DFT results

Compound & Symmetry & Case & Theory & Remark & Result \\
\hline
Al2PAs & R3m & - & HSE06+D3(BJ) & - & calculated minimum direct band gap 2.984 eV \\
PbSn$_{3}$S$_{2}$Se$_{2}$ & - & sheet & optB88-vdW & doubtful & ionization potential (IP) 4.6 eV \\